amorphous SiO2 with 4.1 OH per nm², MoF6 adsorbed on a full inhibitor layer of bis(dimethylamino)dimethylsilane (bound by SiMe2(NMe2)2 + H* → SiC4H12N* + C2H7N; 2.1 per nm²), less one molecule per cell,, 1.45 nm² cell, gas at 10 Pa by transition-state theory on rev-vdW-DF2//r²SCAN+rVV10 (remark: not checked against measurements; its electronic state is in doubt; one patch of a glass that a learned potential made; the reference layer relaxed to a lower form; the slab has a lower form; with estimated vibrations) → log10 of the fractional coverage of physisorbed or chemisorbed intact molecules in equilibrium with the gas at 400 °C, not counting reactions -9.2
bare Ru(0001), pentakis(dimethylamido)tantalum adsorbed on a full inhibitor layer of butanethiol (bound by BuSH → C4H9S* + ½ H2; 5.7 per nm²), less one molecule per cell,, 1.57 nm² cell, gas at 10 Pa by transition-state theory on rev-vdW-DF2//r²SCAN+rVV10 (remark: not checked against measurements; with estimated vibrations) → log10 of the fractional coverage of physisorbed or chemisorbed intact molecules in equilibrium with the gas at 250 °C, not counting reactions -10.8
clean W(110), MoOCl4 adsorbed on a full inhibitor layer of butylphosphonic acid (bound by BuPO3H2 → PC4H10O3* + ½ H2; 5.4 per nm²), lateral cell area 1.48 nm², under 10 Pa of gas by transition-state theory on r²SCAN+rVV10 (remark: not checked against measurements; each molecule is taken to wait as the bound ion; the adsorbed precursor is ionized, so this holds only at about one per cell; with estimated vibrations) → log10 of the fractional coverage of physisorbed or chemisorbed intact molecules in equilibrium with the gas at 400 °C, not counting reactions 0.0